Computed values

monoclinic In2ZnSr2 (space group C2/m) by r²SCAN -> plasma frequency 3.19 eV, rms Fermi velocity 4.17 ×10⁵ m/s, resistivity times mean free path 21.9 ×10⁻¹⁶ Ω m², lowest plasma frequency 2.43 eV, highest plasma frequency 3.94 eV, resistivity times mean free path along best axis 14.6 ×10⁻¹⁶ Ω m²
hexagonal ZrMg6Y (space group P-6m2) by r²SCAN -> plasma frequency 2.85 eV, rms Fermi velocity 3.43 ×10⁵ m/s, resistivity times mean free path 23.7 ×10⁻¹⁶ Ω m², lowest plasma frequency 2.59 eV, highest plasma frequency 2.97 eV, resistivity times mean free path along best axis 23.1 ×10⁻¹⁶ Ω m²
orthorhombic TcPaSiH2 (space group Cmcm) by r²SCAN -> plasma frequency 2.23 eV, rms Fermi velocity 2.00 ×10⁵ m/s, resistivity times mean free path 22.4 ×10⁻¹⁶ Ω m², lowest plasma frequency 1.84 eV, highest plasma frequency 2.47 eV, resistivity times mean free path along best axis 18.3 ×10⁻¹⁶ Ω m²
monoclinic YLa2CaS4 (space group P2/m) by r²SCAN -> plasma frequency 4.21 eV, rms Fermi velocity 6.20 ×10⁵ m/s, resistivity times mean free path 18.1 ×10⁻¹⁶ Ω m², lowest plasma frequency 3.99 eV, highest plasma frequency 4.46 eV, resistivity times mean free path along best axis 16.7 ×10⁻¹⁶ Ω m²
La2Cu3GaAl4 (space group P-4m2) by r²SCAN -> plasma frequency 4.66 eV, rms Fermi velocity 6.21 ×10⁵ m/s, resistivity times mean free path 14.6 ×10⁻¹⁶ Ω m², lowest plasma frequency 3.66 eV, highest plasma frequency 5.09 eV, resistivity times mean free path along best axis 12.2 ×10⁻¹⁶ Ω m²
orthorhombic SnAl2La8 (space group Immm) by r²SCAN -> plasma frequency 2.31 eV, rms Fermi velocity 2.49 ×10⁵ m/s, resistivity times mean free path 25.2 ×10⁻¹⁶ Ω m², lowest plasma frequency 2.27 eV, highest plasma frequency 2.34 eV, resistivity times mean free path along best axis 24.8 ×10⁻¹⁶ Ω m²
Ba2ThIrO6 (space group Fm-3m) by r²SCAN -> plasma frequency 1.86 eV, rms Fermi velocity 2.26 ×10⁵ m/s, resistivity times mean free path 33.2 ×10⁻¹⁶ Ω m², spin polarisation of current -100 %
Sr2La3CuFe4O15 (space group R-3m) by r2SCAN+U -> plasma frequency 1.77 eV, rms Fermi velocity 4.10 ×10⁵ m/s, resistivity times mean free path 67.6 ×10⁻¹⁶ Ω m², lowest plasma frequency 1.66 eV, highest plasma frequency 1.83 eV, resistivity times mean free path along best axis 63.4 ×10⁻¹⁶ Ω m²
orthorhombic FeOTe (space group Cmmm) by r²SCAN -> plasma frequency 4.53 eV, rms Fermi velocity 4.81 ×10⁵ m/s, resistivity times mean free path 15.0 ×10⁻¹⁶ Ω m², lowest plasma frequency 0.89 eV, highest plasma frequency 5.90 eV, resistivity times mean free path along best axis 8.99 ×10⁻¹⁶ Ω m²
EuSi6 (space group Cmcm) by r²SCAN -> plasma frequency 4.28 eV, rms Fermi velocity 6.63 ×10⁵ m/s, resistivity times mean free path 19.9 ×10⁻¹⁶ Ω m², lowest plasma frequency 2.28 eV, highest plasma frequency 6.54 eV, resistivity times mean free path along best axis 9.57 ×10⁻¹⁶ Ω m²
Ti3TaRu2 (space group P4/mmm) by r²SCAN -> plasma frequency 4.61 eV, rms Fermi velocity 4.25 ×10⁵ m/s, resistivity times mean free path 10.6 ×10⁻¹⁶ Ω m², lowest plasma frequency 3.51 eV, highest plasma frequency 5.08 eV, resistivity times mean free path along best axis 8.79 ×10⁻¹⁶ Ω m²
cubic PtSc3C (space group Pm-3m) by r²SCAN -> plasma frequency 2.71 eV, rms Fermi velocity 2.39 ×10⁵ m/s, resistivity times mean free path 19.4 ×10⁻¹⁶ Ω m²
monoclinic Sn2Mg3Ba (space group C2/m) by r²SCAN -> plasma frequency 1.95 eV, rms Fermi velocity 4.32 ×10⁵ m/s, resistivity times mean free path 61.3 ×10⁻¹⁶ Ω m², lowest plasma frequency 1.60 eV, highest plasma frequency 2.47 eV, resistivity times mean free path along best axis 44.2 ×10⁻¹⁶ Ω m²
rhombohedral VPd3Te4 (space group R3m) by r2SCAN+rVV10 -> plasma frequency 2.57 eV, rms Fermi velocity 4.00 ×10⁵ m/s, resistivity times mean free path 31.5 ×10⁻¹⁶ Ω m², lowest plasma frequency 2.11 eV, highest plasma frequency 2.78 eV, resistivity times mean free path along best axis 26.6 ×10⁻¹⁶ Ω m²
tetragonal Ga4AgCa5 (space group P4/mmm) by r²SCAN -> plasma frequency 5.73 eV, rms Fermi velocity 8.26 ×10⁵ m/s, resistivity times mean free path 12.9 ×10⁻¹⁶ Ω m², lowest plasma frequency 5.06 eV, highest plasma frequency 6.03 eV, resistivity times mean free path along best axis 11.6 ×10⁻¹⁶ Ω m²
tetragonal Sn4IrLi (space group I4/mcm) by r²SCAN -> plasma frequency 2.69 eV, rms Fermi velocity 5.01 ×10⁵ m/s, resistivity times mean free path 40.5 ×10⁻¹⁶ Ω m², lowest plasma frequency 1.91 eV, highest plasma frequency 3.81 eV, resistivity times mean free path along best axis 21.9 ×10⁻¹⁶ Ω m²
tetragonal GaPt2Mg3Li2 (space group P-4m2) by r²SCAN -> plasma frequency 5.85 eV, rms Fermi velocity 8.02 ×10⁵ m/s, resistivity times mean free path 12.2 ×10⁻¹⁶ Ω m², lowest plasma frequency 5.10 eV, highest plasma frequency 6.19 eV, resistivity times mean free path along best axis 10.8 ×10⁻¹⁶ Ω m²
cubic Mg24Lu5 (space group I-43m) by r²SCAN -> plasma frequency 3.04 eV, rms Fermi velocity 3.55 ×10⁵ m/s, resistivity times mean free path 22.1 ×10⁻¹⁶ Ω m²
tetragonal Zn5Ag4Mg (space group P4/mmm) by r²SCAN -> plasma frequency 7.73 eV, rms Fermi velocity 12.5 ×10⁵ m/s, resistivity times mean free path 10.7 ×10⁻¹⁶ Ω m², lowest plasma frequency 7.56 eV, highest plasma frequency 7.81 eV, resistivity times mean free path along best axis 10.4 ×10⁻¹⁶ Ω m²
tetragonal Zn2Ni9La (space group P4/mbm) by r²SCAN -> plasma frequency 3.28 eV, rms Fermi velocity 2.48 ×10⁵ m/s, resistivity times mean free path 16.1 ×10⁻¹⁶ Ω m², lowest plasma frequency 2.99 eV, highest plasma frequency 3.80 eV, resistivity times mean free path along best axis 12.4 ×10⁻¹⁶ Ω m²
tetragonal PtSr2Ba2 (space group P4/mmm) by r²SCAN -> plasma frequency 2.63 eV, rms Fermi velocity 4.28 ×10⁵ m/s, resistivity times mean free path 32.2 ×10⁻¹⁶ Ω m², lowest plasma frequency 2.56 eV, highest plasma frequency 2.66 eV, resistivity times mean free path along best axis 31.0 ×10⁻¹⁶ Ω m²
tetragonal Co5TiY4 (space group P4/mmm) by r²SCAN -> plasma frequency 4.08 eV, rms Fermi velocity 4.94 ×10⁵ m/s, resistivity times mean free path 15.3 ×10⁻¹⁶ Ω m², lowest plasma frequency 3.41 eV, highest plasma frequency 4.38 eV, resistivity times mean free path along best axis 13.4 ×10⁻¹⁶ Ω m²
tetragonal CoFeNb4 (space group I422) by r²SCAN -> plasma frequency 2.49 eV, rms Fermi velocity 2.12 ×10⁵ m/s, resistivity times mean free path 20.0 ×10⁻¹⁶ Ω m², lowest plasma frequency 2.45 eV, highest plasma frequency 2.51 eV, resistivity times mean free path along best axis 19.6 ×10⁻¹⁶ Ω m²
tetragonal Ir3RuY4 (space group I4/mmm) by r²SCAN -> plasma frequency 4.86 eV, rms Fermi velocity 7.34 ×10⁵ m/s, resistivity times mean free path 16.4 ×10⁻¹⁶ Ω m², lowest plasma frequency 4.82 eV, highest plasma frequency 4.93 eV, resistivity times mean free path along best axis 15.9 ×10⁻¹⁶ Ω m²